Computed values

[transition-state theory on optB88-vdW//r2SCAN+rVV10 (no better than guessing on published processes)] Cu(111) (bare) versus SiOCH, represented by methylated amorphous SiO2 with 2.8 Si–CH3 and 1.4 OH per nm², initial uptake of bis(ethylcyclopentadienyl)ruthenium after the inhibitor pyrrole (100 Pa; a full layer wherever it stays), p_precursor = 10 Pa (remark: r2SCAN+rVV10 missed its lab check on sticking probabilities; first steps on ideal surfaces, not a film's selectivity; one patch of a glass that a learned potential made; the limits are for a further step that takes 1 s or no time; the slab may have a lower form; this approach missed its lab check on selectivity; uptake on Cu(111) is rough; uptake on SiOCH may be too high): lower limit of log10 of the uptake-rate ratio Cu(111)/SiOCH at 150 °C = 9.4, lower limit of log10 of the uptake-rate ratio Cu(111)/SiOCH at 250 °C = 9.8, lower limit of log10 of the uptake-rate ratio Cu(111)/SiOCH at 350 °C = 7.6, log10(uptake rate on Cu(111) / uptake rate on SiOCH) at 150 °C, upper limit = 18.1, log10(uptake rate on Cu(111) / uptake rate on SiOCH) at 250 °C, upper limit = 13.2, log10(uptake rate on Cu(111) / uptake rate on SiOCH) at 350 °C, upper limit = 10.4